Simulation summary

CrTiBr6 in C2/c; r²SCAN+U+rVV10; V/N: 27.8 Å³/atom
tetragonal ScZn2Si in P4/mmm; r²SCAN; V/N: 15.7 Å³/atom
cubic Sc2RhAl in F-43m; r²SCAN; V/N: 17.1 Å³/atom
monoclinic AgTi4S8 in C2/m; r²SCAN; V/N: 20.0 Å³/atom